formula  system  functional  remark  result
hydroxylated α-Al2O3(0001), with 15.3 bridging OH per nm²  band of the O-H stretch of OH bonded to two Al (the higher in wavenumber of 2 such; 2 modes per cell) at the reacting site before the step O-H* + O-HfCl3* → (O)2HfCl2* + HCl (earlier: HfCl4 binds at O-H and loses Cl as HCl), 1.4 nm² cell  rev-vdW-DF2  not checked against measurements  integrated IR absorption intensity per cell, polarised along the surface normal 25 km/mol
interstitial O at the coincidence interface of Al3Sc(111) with Ti(0001)  most stable site, one solute atom per 0.87 nm², matched at 1:4 surface cells, rotated by 0°, Ti strained by -1.6% and -1.6%  r2SCAN  an idealized interface, with no sites tried inside the Ti  minimum O-Ti distance from the solute 1.90 angstrom; minimum O-Sc distance from the solute 1.92 angstrom; V_Voronoi of the O solute 10.8 Å3
amorphous HfO2 film surface with an areal OH density of 6.7/nm²  1,3-dimethylimidazol-2-ylidene adsorbed, 1.19 nm² slab cell, gas phase at 10 Pa  transition-state theory on rev-vdW-DF2//r2SCAN+rVV10  not checked against measurements; one patch of a glass that a learned potential made  log10 of the equilibrium site occupancy (fraction of sites) by the intact molecule at 250 °C, neglecting reactions -0.4
an isolated pair of neutral Br and Nb atoms  lowest electronic state found, the interaction energy over the bare nuclei's repulsion  scalar-relativistic r2SCAN  not checked against measurements  ratio of the interatomic potential to the unscreened nuclear Coulomb repulsion at 0.7 Å 0.0233; ratio of the interatomic potential to the unscreened nuclear Coulomb repulsion at 0.8 Å 0.0166; ratio of the interatomic potential to the unscreened nuclear Coulomb repulsion at 0.9 Å 0.0121; ratio of the interatomic potential to the unscreened nuclear Coulomb repulsion at 1 Å 0.00876; ratio of the interatomic potential to the unscreened nuclear Coulomb repulsion at 1.1 Å 0.00635; ratio of the interatomic potential to the unscreened nuclear Coulomb repulsion at 1.2 Å 0.00458
am-SiO2 with a surface OH concentration of 4.1 per nm²  surface Si atom (bonded to 4 O, and to N of the adsorbate; 1.4 Å below the adsorbate-free surface's top heavy atom) beside intact adsorbed Hf(NEtMe)4, 0.69 nm⁻² coverage  HSE06 ΔSCF on r2SCAN+rVV10 geometries  its lab check passed, but had no case like this; one small patch, and a learned potential made the glass; the surface is metastable, as it has a lower form; at best metastable, as a reacted form is lower  Si 2p3/2 core-level binding energy (CLBE, from the surface's pre-adsorption vacuum level, aligned to one measured peak) 108.63 eV; Si 2p3/2 binding energy shift relative to the substrate peak -0.29 eV
gas-phase reaction CH3C(CH3)NC(CH3)O → CH3C(CH3)N + CH3CO  -  ωB97M(2)//PBE0-D3(BJ)  not checked against measurements  298 K enthalpy of reaction 323.1 kJ/mol
MoO2Cl2 + N2H4 → MoO(NH2NH)(OH)Cl2 (addition, gas phase)  -  PW6B95-D3(BJ)//ωB97X-D3(BJ)  not checked against measurements  enthalpic barrier at 298 K from infinitely separated reactants along the singlet reaction path 56.9 kJ/mol
gas-phase reaction InBr3(thf) → InBr3 + THF  thf: tetrahydrofuran  a collision-limit estimate on ωB97M-V//PBE0-D3(BJ)  not checked against measurements  log10 of the upper limit to the high-pressure-limit rate constant (s⁻¹) at 200 °C 6.5; log10 of the upper limit to the high-pressure-limit rate constant (s⁻¹) at 300 °C 8.6; log10 of the upper limit to the high-pressure-limit rate constant (s⁻¹) at 400 °C 10.0
F-covered Al(111) (3.6 F atoms per nm² on the terrace)  etch step *AlF + *F → AlF2(g) (the Al is an adatom, and takes F from the terrace), surface unit cell of 1.10 nm²  RPBE//r2SCAN+rVV10  not checked against measurements; a lower path may exist; the open-shell product is less sure; the saddle may be that of another motion  effective activation energy Ea,eff (largest uphill climb from any state to a later one, desorption included) 1.70 eV
bare Mo(110) surface  surface Mo atom (bonded to H and 10 Mo, and to C of the adsorbate; level with the adsorbate-free surface's top heavy atom; one of 2 alike) beside the adsorbed product of the step Pt(MeCp)Me3 → Pt(MeCp)Me2* + Me*, 0.89 nm⁻² coverage  r2SCAN on r2SCAN+rVV10 geometries  the product may have lower forms  initial-state Bader charge of Mo (no core hole) 0.16 e; Mo Bader charge (core-hole state, incl. hole charge) -0.28 e
OH on clean amorphous InGaZnO4  adsorbed without dissociation, 0.86/nm²  RPBE-D3//r2SCAN+rVV10  not checked against measurements; the gap nearly closes, so it's sensitive to the cell and method; one small patch, and a learned potential made the glass  ΔE_ads (negative means binding) -1.83 eV
amorphous oxide with a metal composition of In:Ga:Zn = 1:3:2  O atom (bonded to 2 In and 1 Zn at 1.92 to 2.06 Å), no defects, quench #4  HSE06 on r2SCAN geometries  such values missed their lab check; a learned potential made the glass  NQCC C_Q for ¹⁷O 6.40 MHz
gas-phase dissociation Ru(OMe)2 → Ru(OMe) + OCH3  -  PBE0-D3(BJ)//ωB97X-D3(BJ)  not checked against measurements  bond dissociation energy at 0 K 3.38 eV
the aqueous equilibrium [Si(C4H5O6)(OH)3] ⇌ [Si(C4H4O6)(OH)3]⁻ + H⁺  ligand, in any protonation state: L-tartrate  r2SCAN-D4/SMD//B3LYP-D4 with 12 explicit outer waters  the same calculation in ωB97M-V/SMD missed its lab check; the method's mean absolute error on like measurements is 2.6 log units  ionisation constant pKa at 25 °C 3.4
H-terminated Si(111) with one H per top-layer Si atom  etch step (*Si)GeI3 + H(g) → *Si• + GeHI3(g) (H• breaking the last Ge-Si back bond, from the Ge side), surface unit cell of 1.15 nm²  r2SCAN+rVV10  this method missed its lab check on barriers; its electronic state is in doubt; semilocal DFT tends to lower or remove radicals' barriers  reverse reaction barrier with the products still adsorbed 1.06 eV; effective activation energy Ea,eff (largest uphill climb from any state to a later one, desorption included) 0.38 eV
reaction Ti(N(CH3)2)(Cp)* → Ti(Cp)* + N(CH3)2* on Al-terminated γ-TiAl(110)  -  harmonic transition-state theory on r2SCAN+rVV10//rev-vdW-DF2  the same calculation in rev-vdW-DF2 missed its lab check on barriers; the energy of spin polarization is rev-vdW-DF2's; the slab's lower magnetic state isn't used  log10(k1/s⁻¹), forward step, T = 200 °C 2.0; log10(k1/s⁻¹), forward step, T = 300 °C 4.0; log10(k1/s⁻¹), forward step, T = 400 °C 5.4; log10 of the site-normalized backward rate constant in s⁻¹ at unit coverages, 300 °C 5.2
dissociation of TiOI into TiO and I in the gas phase  -  CCSD(T)//ωB97X-D3(BJ)  not checked against measurements; some of this molecule's thresholds have a large triples correction  bond dissociation energy at 0 K 3.27 eV
gas-phase ligand-exchange reaction ZrF4 + BH3 → ZrHF3 + BH2F  -  ωB97X-D3(BJ)  -  internuclear separation of the reacting Zr–F bond in the first reactant 1.90 angstrom; BO_Mayer(Zr–F) of the reacting bond in reactant 1 0.92; atomic charge of Zr in the first reactant from Hirshfeld population analysis 1.06 e; reacting B-H bond distance in reactant 2 1.20 angstrom; Mayer bond order of the reacting B-H bond in the second reactant 0.98; Hirshfeld charge on B in the second reactant 0.18 e
the aqueous equilibrium [Ru(C6H5O2)(H2O)4]²⁺ ⇌ [Ru(C6H4O2)(H2O)4]⁺ + H⁺  ligand, in any protonation state: catecholate  r2SCAN-D4/SMD//B3LYP-D4 with 12 explicit outer waters  the same calculation in ωB97M-V/SMD missed its lab check; the method's mean absolute error on like measurements is 2.6 log units  ionisation constant pKa at 25 °C -0.9
CH3NC(CH3)NCH2 + O → CH3NC(CH3)NCH + OH reaction with all species adsorbed on Ru(10-11)  -  optB88-vdW//rev-vdW-DF2  the same calculation in rev-vdW-DF2 missed its lab check  activation barrier with respect to the separately adsorbed reactants 1.33 eV
w-AlN  substitutional lithium on the aluminum site neighboring a nitrogen-site vacancy, energetically preferred configuration in each charge state  r2SCAN  not checked against measurements  relaxation volume ΔV_rel of the -1 charge state, Fermi energy at the valence band edge 0.6 Å3; charge-state -1 relaxation volume, Fermi level pinned to the conduction band edge -6.1 Å3; biaxial strain coefficient of the formation energy ((001) plane, tensile strain positive) in charge state -1, Fermi energy at the valence-band maximum -142 meV/%; rate of change of the formation energy with uniaxial-stress tensile strain along [100], q = -1, Fermi energy at the valence band edge, lowest value over orientations -59 meV/%; max. dE_f/dε over orientations (uniaxial stress ∥ [100], tensile ε > 0, q = -1, EF = E_VBM) -34 meV/%
gas-phase reaction Ir(hfac)(CO)2 + NH3 → Ir(NH2)(CO)2 + Hhfac  hfac: hexafluoroacetylacetonato  r2SCAN-D4//PBE0-D3(BJ)  not checked against measurements  molar enthalpy of reaction, Δ_rH_m, at 298 K 132.4 kJ/mol
tetragonal P42/nmc Hf0.5Zr0.5O2 with Bi substituting 18.8% of the cation sites and charge-compensating vacancies on 4.69% of the O sites  fully relaxed, single Hf13Zr13Bi6O61 SQS  HSE06 on r2SCAN+rVV10 geometries  the same calculation in r2SCAN+rVV10 missed its lab check; the tetragonal cell is distorted, and is tetragonal only on average  energy above the polar orthorhombic phase (Pca2_1) -21.1 meV per formula unit
CH3C(CH)O adsorption on Si-terminated MnP-type RhSi(011), axes ordered b < a < c  -  rev-vdW-DF2  -  net Bader charge of the adsorbate -1.10 e; ΔΦ_ads at an area of 1.58 nm² per adsorbate -0.47 eV; maximum harmonic vibrational wavenumber of the adsorbate 3060 cm⁻¹